DFT results

Formula, Symmetry, Method, Result, expt.
AuCoNi2Si4, No. 6, PW91, formation energy -0.3 eV/atom, -
ilmenite-type LiNbO3, -, mBJ, computed band gap 4.7 eV, LiNbO3 (R3c): optical gap = 3.8 eV (optical absorption)
ordered AlP0.5As0.5, No. 160, DFT-PBEsol, static dielectric constant 11, -
NiPt, Pm-3m, DFT-PBE, volume 13 Å³/atom, -